Q: What does r2SCAN give for PdRuMg4La2 in Amm2, #38?
A: The plasma frequency is 2.81 eV, the root-mean-square Fermi velocity is 3.39 ×10⁵ m/s, the ρλ is 23.7 ×10⁻¹⁶ Ω m², the minimum plasma frequency is 1.80 eV, the maximum plasma frequency is 3.64 eV and the figure of merit ρλ along the optimal transport axis is 13.9 ×10⁻¹⁶ Ω m².

Task: estimate the r2SCAN result for BiNiCeH2 in P63/mmc, #194.
Answer: plasma frequency 1.78 eV, root-mean-square Fermi velocity 3.32 ×10⁵ m/s, ρλ 55.1 ×10⁻¹⁶ Ω m², minimum plasma frequency 1.42 eV, maximum plasma frequency 2.33 eV and figure of merit ρλ along the optimal transport axis 32.9 ×10⁻¹⁶ Ω m²

Q: What does r2SCAN give for Zn6Ca2Sr in P6/mmm, #191?
A: The plasma frequency is 5.55 eV, the root-mean-square Fermi velocity is 6.59 ×10⁵ m/s, the ρλ is 11.7 ×10⁻¹⁶ Ω m², the minimum plasma frequency is 5.50 eV, the maximum plasma frequency is 5.65 eV and the figure of merit ρλ along the optimal transport axis is 11.7 ×10⁻¹⁶ Ω m².

Task: estimate the r2SCAN result for HfNi5P in P4/mmm.
Answer: plasma frequency 2.63 eV, root-mean-square Fermi velocity 2.43 ×10⁵ m/s, ρλ 21.0 ×10⁻¹⁶ Ω m², minimum plasma frequency 2.49 eV, maximum plasma frequency 2.69 eV and figure of merit ρλ along the optimal transport axis 18.6 ×10⁻¹⁶ Ω m²

Task: estimate the r2SCAN result for Ru3Ta in I4/mmm, #139.
Answer: plasma frequency 5.95 eV, root-mean-square Fermi velocity 4.52 ×10⁵ m/s, ρλ 6.80 ×10⁻¹⁶ Ω m², minimum plasma frequency 5.05 eV, maximum plasma frequency 6.36 eV and figure of merit ρλ along the optimal transport axis 5.98 ×10⁻¹⁶ Ω m²

Task: estimate the r2SCAN result for Ga8Pd2Rh in C2/m, #12.
Answer: plasma frequency 5.10 eV, root-mean-square Fermi velocity 7.15 ×10⁵ m/s, ρλ 14.6 ×10⁻¹⁶ Ω m², minimum plasma frequency 4.10 eV, maximum plasma frequency 6.06 eV and figure of merit ρλ along the optimal transport axis 11.5 ×10⁻¹⁶ Ω m²

Task: estimate the r²SCAN+rVV10 result for IrNi2Te6 in P-31m, #162.
Answer: plasma frequency 4.08 eV, root-mean-square Fermi velocity 6.61 ×10⁵ m/s, ρλ 21.2 ×10⁻¹⁶ Ω m², minimum plasma frequency 3.43 eV, maximum plasma frequency 4.37 eV and figure of merit ρλ along the optimal transport axis 19.0 ×10⁻¹⁶ Ω m²

Task: estimate the r2SCAN result for La2Pd3Ge2 in C2/m.
Answer: plasma frequency 3.53 eV, root-mean-square Fermi velocity 4.83 ×10⁵ m/s, ρλ 19.8 ×10⁻¹⁶ Ω m², minimum plasma frequency 2.29 eV, maximum plasma frequency 4.79 eV and figure of merit ρλ along the optimal transport axis 11.2 ×10⁻¹⁶ Ω m²

Q: What does r2SCAN give for CaMgIn2 in P4/mmm?
A: The plasma frequency is 6.71 eV, the root-mean-square Fermi velocity is 9.71 ×10⁵ m/s, the ρλ is 11.2 ×10⁻¹⁶ Ω m², the minimum plasma frequency is 6.52 eV, the maximum plasma frequency is 6.80 eV and the figure of merit ρλ along the optimal transport axis is 10.6 ×10⁻¹⁶ Ω m².

Q: What does r2SCAN give for Fe8Ge2B3 in Pmmn?
A: The plasma frequency is 2.65 eV, the root-mean-square Fermi velocity is 2.49 ×10⁵ m/s, the ρλ is 21.4 ×10⁻¹⁶ Ω m², the minimum plasma frequency is 2.55 eV, the maximum plasma frequency is 2.84 eV and the figure of merit ρλ along the optimal transport axis is 15.6 ×10⁻¹⁶ Ω m².

Q: What does r2SCAN give for Cu4Au5In in P4/mmm?
A: The plasma frequency is 7.81 eV, the root-mean-square Fermi velocity is 11.4 ×10⁵ m/s, the ρλ is 9.47 ×10⁻¹⁶ Ω m², the minimum plasma frequency is 6.99 eV, the maximum plasma frequency is 8.18 eV and the figure of merit ρλ along the optimal transport axis is 8.65 ×10⁻¹⁶ Ω m².

Task: estimate the r2SCAN result for Zr2Cu3AuAl2 in P3m1.
Answer: plasma frequency 3.39 eV, root-mean-square Fermi velocity 4.34 ×10⁵ m/s, ρλ 19.9 ×10⁻¹⁶ Ω m², minimum plasma frequency 3.04 eV, maximum plasma frequency 3.55 eV and figure of merit ρλ along the optimal transport axis 18.9 ×10⁻¹⁶ Ω m²

Q: What does r2SCAN give for Mn2As in Pnma?
A: The plasma frequency is 1.70 eV, the root-mean-square Fermi velocity is 2.44 ×10⁵ m/s, the ρλ is 44.7 ×10⁻¹⁶ Ω m², the minimum plasma frequency is 1.43 eV, the maximum plasma frequency is 2.01 eV and the figure of merit ρλ along the optimal transport axis is 32.7 ×10⁻¹⁶ Ω m².

Task: estimate the r2SCAN result for PuRhGa in P-62m.
Answer: plasma frequency 1.29 eV, root-mean-square Fermi velocity 1.08 ×10⁵ m/s, ρλ 36.6 ×10⁻¹⁶ Ω m², minimum plasma frequency 1.26 eV, maximum plasma frequency 1.35 eV and figure of merit ρλ along the optimal transport axis 36.3 ×10⁻¹⁶ Ω m²

Q: What does r2SCAN give for AlMg3Ba2 in R-3m, #166?
A: The plasma frequency is 3.28 eV, the root-mean-square Fermi velocity is 3.87 ×10⁵ m/s, the ρλ is 19.6 ×10⁻¹⁶ Ω m², the minimum plasma frequency is 3.12 eV, the maximum plasma frequency is 3.59 eV and the figure of merit ρλ along the optimal transport axis is 16.2 ×10⁻¹⁶ Ω m².

Task: estimate the r2SCAN result for Pd8BAs2 in C2/m, #12.
Answer: plasma frequency 4.30 eV, root-mean-square Fermi velocity 5.37 ×10⁵ m/s, ρλ 15.1 ×10⁻¹⁶ Ω m², minimum plasma frequency 3.47 eV, maximum plasma frequency 5.16 eV and figure of merit ρλ along the optimal transport axis 11.0 ×10⁻¹⁶ Ω m²

Task: estimate the r2SCAN result for InZn4Sr5 in P4/mmm, #123.
Answer: plasma frequency 4.59 eV, root-mean-square Fermi velocity 6.07 ×10⁵ m/s, ρλ 16.0 ×10⁻¹⁶ Ω m², minimum plasma frequency 4.17 eV, maximum plasma frequency 4.79 eV and figure of merit ρλ along the optimal transport axis 14.0 ×10⁻¹⁶ Ω m²

Q: What does r2SCAN give for Hf2NbRu3 in P4/mmm?
A: The plasma frequency is 3.74 eV, the root-mean-square Fermi velocity is 3.86 ×10⁵ m/s, the ρλ is 15.8 ×10⁻¹⁶ Ω m², the minimum plasma frequency is 2.63 eV, the maximum plasma frequency is 4.19 eV and the figure of merit ρλ along the optimal transport axis is 12.9 ×10⁻¹⁶ Ω m².

Task: estimate the r2SCAN result for Zn4CuNiLa2 in Amm2, #38.
Answer: plasma frequency 3.29 eV, root-mean-square Fermi velocity 4.62 ×10⁵ m/s, ρλ 22.2 ×10⁻¹⁶ Ω m², minimum plasma frequency 2.52 eV, maximum plasma frequency 3.76 eV and figure of merit ρλ along the optimal transport axis 17.8 ×10⁻¹⁶ Ω m²

Task: estimate the r2SCAN result for TiCr3Cu2S8 in R-3m, #166.
Answer: plasma frequency 1.66 eV, root-mean-square Fermi velocity 2.19 ×10⁵ m/s, ρλ 42.2 ×10⁻¹⁶ Ω m², minimum plasma frequency 1.56 eV, maximum plasma frequency 1.71 eV and figure of merit ρλ along the optimal transport axis 38.5 ×10⁻¹⁶ Ω m²

Q: What does r2SCAN give for AgLaSbO in P4/nmm, #129?
A: The plasma frequency is 3.48 eV, the root-mean-square Fermi velocity is 6.52 ×10⁵ m/s, the ρλ is 27.4 ×10⁻¹⁶ Ω m², the minimum plasma frequency is 0.54 eV, the maximum plasma frequency is 4.25 eV and the figure of merit ρλ along the optimal transport axis is 18.5 ×10⁻¹⁶ Ω m².

Q: What does r2SCAN give for La2Pd7Al12 in P-6?
A: The plasma frequency is 3.22 eV, the root-mean-square Fermi velocity is 5.11 ×10⁵ m/s, the ρλ is 26.0 ×10⁻¹⁶ Ω m², the minimum plasma frequency is 1.93 eV, the maximum plasma frequency is 4.87 eV and the figure of merit ρλ along the optimal transport axis is 12.2 ×10⁻¹⁶ Ω m².

Q: What does r2SCAN give for Rh2NiY2 in Immm, #71?
A: The plasma frequency is 3.25 eV, the root-mean-square Fermi velocity is 4.05 ×10⁵ m/s, the ρλ is 20.3 ×10⁻¹⁶ Ω m², the minimum plasma frequency is 2.72 eV, the maximum plasma frequency is 3.95 eV and the figure of merit ρλ along the optimal transport axis is 14.8 ×10⁻¹⁶ Ω m².

Q: What does r2SCAN give for ZnAgLaGe2 in I-4m2, #119?
A: The plasma frequency is 4.27 eV, the root-mean-square Fermi velocity is 5.36 ×10⁵ m/s, the ρλ is 16.3 ×10⁻¹⁶ Ω m², the minimum plasma frequency is 3.85 eV, the maximum plasma frequency is 5.00 eV and the figure of merit ρλ along the optimal transport axis is 11.4 ×10⁻¹⁶ Ω m².